Computed values

Within r²SCAN+U, CsBaNpBr6 [P-31c, #163] is found to have a Np-site μ_spin magnitude (incl. SOC) of 3.65 μ_B and a total spin moment M_spin with spin–orbit coupling (SOC) of 3.88 μB per formula unit.
Within DFT-r2SCAN, Pb2MnAlS5 [Cmc21, #36] is found to have a Mn-site μ_spin magnitude (incl. SOC) of 3.72 μ_B.
FeTe2O5 [Pna21, #33] was studied in r²SCAN+U, where its Fe-site μ_spin magnitude (incl. SOC) equals 3.48 μ_B.
Within r²SCAN+rVV10, GdTeCl [P4/nmm, #129] is found to have a Gd-site μ_spin magnitude (incl. SOC) of 6.99 μ_B.
Within DFT-r2SCAN, MgMnPt2 [P4/mmm] is found to have a Mn-site μ_spin magnitude (incl. SOC) of 4.08 μ_B.
Rh6PtSn [C2/m, #12] was studied in DFT-r2SCAN, where its Rh-site μ_spin magnitude (incl. SOC) equals 0.15 μ_B and its total spin moment M_spin with spin–orbit coupling (SOC) equals 0.98 μB per formula unit.
NpZrN2Te [P21/m] was studied in DFT-r2SCAN, where its Np-site μ_spin magnitude (incl. SOC) equals 2.37 μ_B.
Within r²SCAN+rVV10, C11H14Cl2F4N2OOs [P-1, #2] is found to have an Os-site μ_spin magnitude (incl. SOC) of 0.92 μ_B and a total spin moment M_spin with spin–orbit coupling (SOC) of 1.90 μB per formula unit.
Fe3Pd3Pt2 [Pmmm, #47] was studied in DFT-r2SCAN, where its Pd-site μ_spin magnitude (incl. SOC) equals 0.36 μ_B, its Pt-site μ_spin magnitude (incl. SOC) equals 0.42 μ_B and its total spin moment M_spin with spin–orbit coupling (SOC) equals 11.63 μB per formula unit.
Ba2WF8 [C2/m, #12] was studied in r²SCAN+U, where its W-site μ_spin magnitude (incl. SOC) equals 0.89 μ_B and its total spin moment M_spin with spin–orbit coupling (SOC) equals 1.96 μB per formula unit.
Rb4Ac3PuO8 [R-3m] was studied in DFT-r2SCAN, where its Pu-site μ_spin magnitude (incl. SOC) equals 4.28 μ_B and its total spin moment M_spin with spin–orbit coupling (SOC) equals 4.85 μB per formula unit.
Within r²SCAN+rVV10, Y6CoTe2 [Amm2] is found to have a Co-site μ_spin magnitude (incl. SOC) of 1.26 μ_B.
Within r²SCAN+U, Na3Cu2IrO6 [C2/m, #12] is found to have a Cu-site μ_spin magnitude (incl. SOC) of 0.68 μ_B and an Ir-site μ_spin magnitude (incl. SOC) of 0.72 μ_B.
CsAgPuCl5 [C2/c, #15] was studied in r²SCAN+U, where its Pu-site μ_spin magnitude (incl. SOC) equals 4.57 μ_B and its total spin moment M_spin with spin–orbit coupling (SOC) equals 4.86 μB per formula unit.
Sr2PuBr6 [C2/m, #12] was studied in r²SCAN+rVV10, where its Pu-site μ_spin magnitude (incl. SOC) equals 5.34 μ_B and its total spin moment M_spin with spin–orbit coupling (SOC) equals 5.87 μB per formula unit.
Within r²SCAN+rVV10, EuY2Te4 [P2/m, #10] is found to have a Eu-site μ_spin magnitude (incl. SOC) of 6.81 μ_B and a total spin moment M_spin with spin–orbit coupling (SOC) of 6.95 μB per formula unit.
CoIr4 [R-3m, #166] was studied in DFT-r2SCAN, where its Co-site μ_spin magnitude (incl. SOC) equals 1.97 μ_B, its Ir-site μ_spin magnitude (incl. SOC) equals 0.11 μ_B and its total spin moment M_spin with spin–orbit coupling (SOC) equals 2.05 μB per formula unit.
Mn2Pd4SnSb [R-3m] was studied in DFT-r2SCAN, where its Mn-site μ_spin magnitude (incl. SOC) equals 4.23 μ_B and its total spin moment M_spin with spin–orbit coupling (SOC) equals 8.94 μB per formula unit.
Ce3Ru2Au2Si4 [Immm, #71] was studied in DFT-r2SCAN, where its Ce-site μ_spin magnitude (incl. SOC) equals 0.89 μ_B.
Within r²SCAN+U, KSrPuCl6 [P-31c, #163] is found to have a Pu-site μ_spin magnitude (incl. SOC) of 4.56 μ_B and a total spin moment M_spin with spin–orbit coupling (SOC) of 4.86 μB per formula unit.
CdNi(TeO3)2 [P1, #1] was studied in r²SCAN+U, where its Ni-site μ_spin magnitude (incl. SOC) equals 1.71 μ_B.
Within r²SCAN+rVV10, CoTi4Te4 [Ibam, #72] is found to have a Co-site μ_spin magnitude (incl. SOC) of 0.19 μ_B, a Ti-site μ_spin magnitude (incl. SOC) of 0.19 μ_B and a total spin moment M_spin with spin–orbit coupling (SOC) of 0.84 μB per formula unit.
Tl3MnCr2S6 [C2/m, #12] was studied in DFT-r2SCAN, where its Mn-site μ_spin magnitude (incl. SOC) equals 3.82 μ_B, its Cr-site μ_spin magnitude (incl. SOC) equals 2.83 μ_B and its total spin moment M_spin with spin–orbit coupling (SOC) equals 10.00 μB per formula unit.
Within DFT-r2SCAN, Sc2TaCo3 [Cmmm, #65] is found to have a Sc-site μ_spin magnitude (incl. SOC) of 0.26 μ_B, a Ta-site μ_spin magnitude (incl. SOC) of 0.22 μ_B, a Co-site μ_spin magnitude (incl. SOC) of 1.29 μ_B and a total spin moment M_spin with spin–orbit coupling (SOC) of 2.09 μB per formula unit.
Sr2AgUS5 [Cmc21, #36] was studied in r²SCAN+rVV10, where its U-site μ_spin magnitude (incl. SOC) equals 1.08 μ_B.
RhPd4Pt3 [Pmm2] was studied in DFT-r2SCAN, where its Rh-site μ_spin magnitude (incl. SOC) equals 1.06 μ_B and its total spin moment M_spin with spin–orbit coupling (SOC) equals 2.92 μB per formula unit.
SrUNbO6 [P-31c, #163] was studied in r²SCAN+U, where its U-site μ_spin magnitude (incl. SOC) equals 0.83 μ_B and its total spin moment M_spin with spin–orbit coupling (SOC) equals 0.93 μB per formula unit.
Within r²SCAN+rVV10, AuUI6 [C2/m, #12] is found to have an Au-site μ_spin magnitude (incl. SOC) of 0.15 μ_B, a U-site μ_spin magnitude (incl. SOC) of 1.61 μ_B and a total spin moment M_spin with spin–orbit coupling (SOC) of 0.96 μB per formula unit.
Within r²SCAN+rVV10, Fr2AgCmBr6 [Fm-3m, #225] is found to have a magnitude of the Cm spin magnetic moment with spin-orbit coupling of 6.55 μ_B.
Cs2Li2NpSe4 [C2/m, #12] was studied in r²SCAN+rVV10, where its Np-site μ_spin magnitude (incl. SOC) equals 2.89 μ_B.
Tl3CrSb2Se6 [C2/m] was studied in r²SCAN+rVV10, where its Cr-site μ_spin magnitude (incl. SOC) equals 2.92 μ_B and its total spin moment M_spin with spin–orbit coupling (SOC) equals 2.99 μB per formula unit.
Y2MnPt9 [P4/mmm, #123] was studied in DFT-r2SCAN, where its Mn-site μ_spin magnitude (incl. SOC) equals 4.14 μ_B and its total spin moment M_spin with spin–orbit coupling (SOC) equals 4.71 μB per formula unit.